formula & space group & system & method & remark & result \\
\hline
Sr$_9$In$_3$O$_2$ & No. 164 & - & rev-vdW-DF2 & - & density of states within about 0.4 eV of the Fermi level 0.816 states/eV per atom \\
Ga$_3$P$_2$As & No. 186 & neutral As vacancy, 36-atom supercell, elemental reference states & PBEsol+D3(BJ) & doubtful: it includes the strain energy of another functional's geometry & formation energy 3.1 eV \\
CoCu$_5$Sn$_6$ & No. 148 & (11$\bar{2}$0) slab, d$_{slab}$ = 10.6 Å & HSE03 & - & work function 4.4 eV \\
Cs$_2$NaVI$_6$ & No. 164 & neutral native Na interstitial, supercell of 30 atoms & r²SCAN & doubtful: the cells may be in different spin or electronic states, so their differences needn't come from the stated change & density of states within about 0.4 eV of the Fermi level 0.172 states/eV per atom \\